With scalar-relativistic CCSD(T), we obtain for the Se + Te system (two neutral atoms in free space) (spin-polarized (unrestricted), lowest state found) (remark: unlike r2SCAN's) a net number of unpaired spins (0.35 Å apart) of 2.
With r2SCAN, we obtain for ZB GaN containing 16.7% ytterbium (cation basis) (fully relaxed, single Ga40Yb8N48 SQS) (remark: not checked against measurements) a lattice constant a of 4.607 Å.
Calculations on an interstitial O2 molecule in amorphous Ga2O3 (at a site beside a void where it rests at charge 0 as a triplet O2 molecule, with O bonded to no metal, and O bonded to no metal, Fermi level at the conduction band minimum, against O2 gas) with HSE06 (relaxed in HSE06) (remark: a learned potential made the glass; not checked against measurements, and a related check on crystals missed; without dispersion; one site in one model) yield a formation energy (charge 0) of 1.40 eV, a formation energy (charge -1) of 0.30 eV and a formation energy (charge -2) of -0.73 eV.
With r2SCAN, we obtain for H_i defect in amorphous In-Ga-Zn oxide, cation ratio In:Ga:Zn = 1:1:2 (q = +1, hydroxyl, r(O–Ga) = 1.87 Å, r(O–In) = 2.16 Å, r(H···O) = 1.57 Å for the next-nearest O) (remark: a learned potential made the glass; this method's wavenumbers just missed their lab check) a harmonic O-H stretch wavenumber of 2862 cm-1, a O-H bond length of 1.006 Å and a Bader charge of H of 0.63 e.
Calculations on the surface reaction SiH3CH3_ads → CH3_ads + SiH3_ads at the Ni/Si-terminated (111) surface of NiSi with rev-vdW-DF2 yield a C-Si distance in the transition state (breaking bond) of 2.21 Å, a magnitude of the transition state's imaginary frequency (rigid slab) of 376 cm-1, a net Bader charge on the adsorbate in the transition state of -0.18 e and a zero-point correction to the forward barrier of -0.03 eV.
With r2SCAN ΔSCF, we obtain for an O atom (of a hydroxyl; neighbours Ga at 1.98 Å (which has 5 O), In at 2.20 Å (6 O), Zn at 2.30 Å (5 O); H at 0.969 Å; 0.97 Å from the defect) at interstitial H (charge +1; as a hydroxyl; nearest metals Zn at 2.5 Å, Ga at 2.5 Å, In at 2.6 Å, Zn at 2.6 Å and In at 2.9 Å) in amorphous form of InGaZnO4 (remark: a learned potential made the glass; includes a lasting rearrangement of the glass; without the cell's charged background, about 0.2 eV higher per unit of positive charge) a core-level O 1s binding-energy shift (relative to its element's mean in the defect-free film) of 1.65 eV.
With r2SCAN+rVV10, we obtain for N,N'-dimethyl-2,4-pentanediimine (enamine) adsorbed on α-cristobalite SiO2(101) with 4.9 single silanols per nm² (not dissociated, surface concentration 0.61E14 cm-2) (remark: at best metastable, as a reacted form is lower in r2SCAN+rVV10) a net Bader charge on the adsorbate of 0.13 e and a vacuum level shift on adsorption of -0.74 eV.
Calculations on single Cu atom on freestanding 1T-TiS2 monolayer with two S vacancies at nearest sites on opposite faces (in its adsorbed configuration) with r2SCAN+rVV10 yield a Bader charge of Cu of -0.15 e, a Hirshfeld moment of Cu of 0.00 μB, a net spin moment of 3 μB, a shortest Cu-S distance of 2.20 Å and a shortest Cu-Ti distance of 2.51 Å.
With ωB97X-D3(BJ), we obtain for a reaction intermediate of TiF4 + BH3 → TiHF3 + BH2F (ligand exchange, gas phase) (S = 0, new bonds formed and old bonds not yet broken) a B-F distance (bond that the reaction forms) of 1.50 Å and a B-F Mayer bond order (bond that the reaction forms) of 0.76.
With ωB97M-V//ωB97X-D3(BJ), we obtain for the gas-phase dissociation ZrCl(OMe)3⁺ → Zr(OMe)3 + Cl⁺ (remark: not checked against measurements) a dissociation energy at 0 K of 8.73 eV.
With PBE0-D3(BJ), we obtain for the gas-phase reaction YEtCl2 → YCl2 + Et (remark: not checked against measurements) a bond dissociation enthalpy at 298 K of 264.2 kJ/mol and a reaction entropy at 298 K and 1 bar of 170 J/(mol K).
With HSE06, we obtain for Cl-doped amorphous In-Zn-O (one Cl_O, In:Zn = 2:1) (replacing O that was bonded to In at 2.07, 2.15, 2.23 and 2.52 Å, Fermi energy at the conduction band edge, with respect to ½Cl2 and ½O2) (remark: a learned potential made the glass; not checked against measurements; one site in one model; the ion has left its site, so it's more like an interstitial near a neutral vacancy; includes a lasting rearrangement of the glass) a formation energy (charge -1) of 2.89 eV.